When the hcp Ti (31-44) twin boundary is calculated with PBEsol + Landauer transport (remark: the same calculation in r2SCAN missed its lab check; its magnetic state is unsure), the spin-up channel area-specific resistance is 4.55 fΩ m² and the specific resistance, ↓ spin channel only is 4.55 fΩ m². When Mn at the Σ5 (001) twist grain boundary in bcc Mo (substituting for Mo, 2.01 solute atoms per nm²) is calculated with PBEsol + Landauer transport (remark: the same calculation in r2SCAN missed its lab check on pure metals' clean boundaries; what a magnetic solute adds depends strongly on the functional; the functionals differ on the solute's moment; may not be converged), the spin-up channel area-specific resistance is 2.21 fΩ m² and the specific resistance, ↓ spin channel only is 2.15 fΩ m². When Mn on the Ti sublattice at the (101) twin in C54 TiSi2 (1.24 solute atoms per nm², axes named a < b < c) is calculated with PBEsol + Landauer transport (remark: the same calculation in r2SCAN missed its lab check on pure metals' clean boundaries; what a magnetic solute adds depends strongly on the functional; the functionals differ on the solute's moment; may not be converged; its magnetic state is unsure), the spin-up channel area-specific resistance is 2.99 fΩ m² and the specific resistance, ↓ spin channel only is 2.99 fΩ m². We ran LDA + Landauer transport on the Σ9 (114) twin boundary in B20 CoSi (remark: the same calculation in r2SCAN missed its lab check on pure metals' clean boundaries; sensitive to the cell, as the crystal has few channels; its magnetic state is unsure) and found that its spin-up channel area-specific resistance is 51.2 fΩ m² and its specific resistance, ↓ spin channel only is 51.2 fΩ m². When Mn at the Σ19 (331)[1-10] symmetric tilt grain boundary in fcc Cu (substituting for Cu, 0.9 solute atoms per nm²) is calculated with PBEsol + Landauer transport (remark: the same calculation in r2SCAN missed its lab check on pure metals' clean boundaries; the functionals differ widely on the added resistance; what a magnetic solute adds depends strongly on the functional; may not be converged), the spin-up channel area-specific resistance is 0.503 fΩ m² and the specific resistance, ↓ spin channel only is 0.649 fΩ m².